Calculated properties

Os_1 on Au(100) was studied in r2SCAN+rVV10 (remark: the adatom is metastable, as it's lower once it enters or rearranges the surface), where its distance to the nearest Au atom (at its lowest site) equals 2.59 Å, its height above the clean surface's outermost atom (at its lowest site) equals 1.10 Å, its Bader charge (at its lowest site) equals 0.34 e and its magnitude of its Hirshfeld spin moment (at its lowest site) equals 2.64 μB.